When TlAuSe2 (P21/c) is calculated with r2SCAN+rVV10, the formation enthalpy is -0.2 eV atom⁻¹.
When cesium copper trichloride (Pbcn) is calculated with PBE, the formation enthalpy is -1.2 eV atom⁻¹.
We ran r2SCAN on CaZn<sub>2</sub>N<sub>2</sub> (I4/mmm) and found that its formation enthalpy is -0.2 eV atom⁻¹.
We ran r2SCAN+rVV10 on Cu<sub>2</sub>HfCl<sub>4</sub>F<sub>2</sub> (Fmmm) and found that its formation enthalpy is -1.9 eV atom⁻¹.
When GaTeCl (Pnnm) is calculated with r2SCAN+rVV10, the formation enthalpy is -0.9 eV atom⁻¹.
When Cu2Fe3O5 (C2/m) is calculated with r2SCAN+U, the formation enthalpy is -1.3 eV atom⁻¹.
We ran PBE on Sc<sub>4</sub>NiAs (I422) and found that its formation enthalpy is -0.6 eV atom⁻¹.
When CuCrO(AsO<sub>4</sub>) (C2/c) is calculated with r2SCAN+rVV10, the formation enthalpy is -1.5 eV atom⁻¹.
When Tl2PbF4 (I4/mmm) is calculated with PBE, the formation enthalpy is -2.0 eV atom⁻¹.
When LaIrGe (P2<sub>1</sub>3) is calculated with r2SCAN, the formation enthalpy is -0.9 eV atom⁻¹.
We ran r2SCAN+rVV10 on Ta2S4I (P3m1) and found that its formation enthalpy is -1.0 eV atom⁻¹.
When LiMnNiSi (P-3m1) is calculated with r2SCAN, the formation enthalpy is -0.3 eV atom⁻¹.
When CsFeO<sub>2</sub> (I-42d) is calculated with r2SCAN+U, the formation enthalpy is -1.8 eV atom⁻¹.
We ran r2SCAN on LiAu<sub>2</sub> (Pnma) and found that its formation enthalpy is -0.4 eV atom⁻¹.
We ran r2SCAN+D4 on C<sub>2</sub>N<sub>2</sub>SF<sub>2</sub> (P2<sub>1</sub>/m) and found that its formation enthalpy is -0.4 eV atom⁻¹.
We ran r2SCAN on lithium molybdenum selenide (P6<sub>3</sub>/m) and found that its formation enthalpy is -0.7 eV atom⁻¹.
When KPbNbTcO<sub>6</sub> (F-43m) is calculated with HSE06+D3, the formation enthalpy is -2.0 eV atom⁻¹.
When K<sub>2</sub>Pt<sub>3</sub>O<sub>8</sub> (R-3m) (NM calculation) is calculated with r2SCAN+rVV10, the formation enthalpy is -0.9 eV atom⁻¹.
When CoTeO<sub>4</sub> (I4<sub>1</sub>md) is calculated with r2SCAN+U, the formation enthalpy is -1.2 eV atom⁻¹.
We ran PBE on AuK₃Li₂Te₃ (#194) and found that its formation enthalpy is -0.9 eV atom⁻¹.
We ran r2SCAN on MgCuAs (Pmmn) and found that its formation enthalpy is -0.3 eV atom⁻¹.
We ran r2SCAN on CuOsO3 (C2/m) and found that its formation enthalpy is -0.8 eV atom⁻¹.
When Cs2Ra2V3F12 (R-3) is calculated with r2SCAN+U, the formation enthalpy is -3.3 eV atom⁻¹.
When W<sub>3</sub>CoB (Cmcm) (NM calculation) is calculated with r2SCAN, the formation enthalpy is 0.1 eV atom⁻¹.
We ran r2SCAN+U on Cs<sub>2</sub>MnSnCl<sub>6</sub> (Fm-3m) and found that its formation enthalpy is -1.8 eV atom⁻¹.
We ran r2SCAN+rVV10 on CsRbO (Pnma) and found that its formation enthalpy is -1.1 eV atom⁻¹.
When YCuP<sub>2</sub> (P4/nmm) is calculated with PBE, the formation enthalpy is -0.9 eV atom⁻¹.
When NaSrGa<sub>2</sub>Sn<sub>2</sub> (P6<sub>3</sub>/mmc) (NM calculation) is calculated with r2SCAN, the formation enthalpy is -0.4 eV atom⁻¹.
We ran r2SCANh on Pb<sub>2</sub>TiSnO<sub>6</sub> (P4mm) and found that its formation enthalpy is -2.1 eV atom⁻¹.
We ran r2SCAN on AgCuZr2S4 (C2/m) and found that its formation enthalpy is -1.2 eV atom⁻¹.
We ran r2SCAN on Al2GeVO6 (R-3) and found that its formation enthalpy is -2.6 eV atom⁻¹.
We ran PBEsol on NbFe<sub>4</sub>Al<sub>5</sub> (C2/m) and found that its formation enthalpy is -0.3 eV atom⁻¹.